crystal & space group & case & functional & total spin moment ms of the cell [μ_B] & largest atomic spin magnetic moment [μ_B] \\
\hline
SrScAgSSe2 & Cmcm & neutral Se-on-Ag antisite, 36-atom cell & DFT (r2SCAN) & 0.998 & 0.186 \\
CdInAlSe4 & I-4 & P substituting for Se, 1 in 20 & DFT (r2SCAN) & 1 & 0.475 \\